Simulation summary

## TaTiMo2 (space group P2/m)
DFT (PBEsol) results
Ti-site bond length averaged over the 8 nearest neighbours: 2.742 Å

## Mo3Ti (space group P2/m, no. 10)
DFT (PBEsol) results
Ti-site bond length averaged over the 8 nearest neighbours: 2.708 Å